{"compound": "Cr2 Fe1 Mo1", "space_group": "R3̄m, No. 166", "method": "MACE-MPA-0 (machine-learned potential)", "ΔH_f [eV/atom]": 0.16}
{"compound": "CaAuZn2Ge", "space_group": "I4mm", "method": "AM05", "ΔH_f [eV/atom]": -0.45}
{"compound": "ordered TiPdNiIn₀.₅Al₀.₅", "space_group": "P4̄m2, No. 115", "method": "BEEF-vdW", "ΔH_f [eV/atom]": -0.52}
{"compound": "Cd3 Se4 Sn1", "space_group": "I4̄2m, No. 121", "method": "PBEsol", "ΔH_f [eV/atom]": -0.43}
{"compound": "H2 O6 P2 Zr1", "space_group": "P3̄, No. 147", "method": "rVV10", "ΔH_f [eV/atom]": -2.24}
{"compound": "Hg2 Mg1 S1 Se2", "space_group": "Cmc2₁, No. 36", "method": "PET-MAD-S 1.6 (machine-learned potential)", "ΔH_f [eV/atom]": -0.68}
{"compound": "ordered Cd₀.₂₅Mg₀.₇₅Se₀.₅S₀.₂₅Te₀.₂₅", "space_group": "Cm, No. 8", "method": "LAK", "remark": "doubtful: it includes the strain energy of another functional's geometry", "ΔH_f [eV/atom]": -1.20}
{"compound": "Al2 S2 Se1", "space_group": "Imm2, No. 44", "method": "LDA", "ΔH_f [eV/atom]": -1.04}
{"compound": "LaCo2SiAs", "space_group": "I4mm", "method": "mBEEF", "remark": "doubtful: it includes the strain energy of another functional's geometry", "ΔH_f [eV/atom]": -0.76}
{"compound": "Al3 Ir2 Mg3 Rh1", "space_group": "P6̄2m, No. 189", "method": "PBEsol", "ΔH_f [eV/atom]": -0.53}
{"compound": "CaAu5", "space_group": "P6/mmm", "method": "r2SCAN+SOC", "remark": "doubtful: it includes the strain energy of another functional's geometry", "ΔH_f [eV/atom]": -0.44}
{"compound": "In3GaN3Sb", "space_group": "R3m", "method": "PBEsol", "ΔH_f [eV/atom]": 0.09}